hafnium zirconium nitride HfZrN2 in #12, (010) slab, 6.3 Å film by DFT-r2SCAN → average nearest-neighbor distance 2.129 Å, separation of the film's two opposite outermost atomic planes 4.674 Å, separation of the closest pair of atoms 2.056 Å
C11b Zr2Cu, (110) slab, 9.0 Å film by DFT-r2SCAN → average nearest-neighbor distance 2.746 Å, separation of the film's two opposite outermost atomic planes 6.675 Å, separation of the closest pair of atoms 2.732 Å
Hg3SSe2 in #9, (010) slab, 19.3 Å film by DFT-r2SCAN → average nearest-neighbor distance 2.571 Å, separation of the film's two opposite outermost atomic planes 17.70 Å, separation of the closest pair of atoms 2.492 Å
intermetallic Zr4Cu3 in #139, (110) slab, 11.4 Å film by DFT-r2SCAN → average nearest-neighbor distance 2.698 Å, separation of the film's two opposite outermost atomic planes 9.074 Å, separation of the closest pair of atoms 2.563 Å
strontium palladium manganese germanide SrPdMnGe2 in #119, (100) slab, 8.5 Å film by DFT-PBEsol → average nearest-neighbor distance 2.591 Å, separation of the film's two opposite outermost atomic planes 6.629 Å, separation of the closest pair of atoms 2.419 Å
Au3Cu in I4/mmm, (100) surface, 9.9 Å film by DFT-r2SCAN → average nearest-neighbor distance 2.765 Å, separation of the film's two opposite outermost atomic planes 8.035 Å, separation of the closest pair of atoms 2.692 Å
Hf4S4TeSe3, 2D sheet by DFT-r2SCAN → average nearest-neighbor distance 2.593 Å, separation of the outermost nuclei along the surface normal 3.442 Å, lattice parameter along the a axis 7.464 Å, lattice parameter b 12.90 Å, average distance between Te and its 3 nearest neighbours 2.895 Å, average distance between Se and its 3 nearest neighbours 2.678 Å
intermetallic TiAl12 in #204, (001) slab, 3.8 Å film by DFT-r2SCAN → average nearest-neighbor distance 2.692 Å, separation of the film's two opposite outermost atomic planes 2.723 Å, separation of the closest pair of atoms 2.674 Å